Computed values

[Boltzmann equation in the hybrid HSE06] Rb2Mn3O4 (space group Ibam), temperature: 300: mean fractional phonon linewidth ⟨Γ/ω⟩ at T = 300 K from HSE06 = 5.6 %, relative weight of the Wigner coherence term in κ_lat at 300 K (BTE with the HSE06 hybrid functional) = 24.45 %
[Boltzmann equation in the hybrid HSE06] Y2Hf2O7 pyrochlore: mean fractional phonon linewidth ⟨Γ/ω⟩ at T = 300 K from HSE06 = 25.2 %
[Boltzmann equation in the hybrid HSE06] Ag3Te2 (space group P-42_1m): mean fractional phonon linewidth ⟨Γ/ω⟩ at T = 300 K from HSE06 = 10.5 %
[Boltzmann equation in the hybrid HSE06] Gd3ScO6 (space group R-3), temperature: 300: mean fractional phonon linewidth ⟨Γ/ω⟩ at T = 300 K from HSE06 = 1.8 %, relative weight of the Wigner coherence term in κ_lat at 300 K (BTE with the HSE06 hybrid functional) = 4.13 %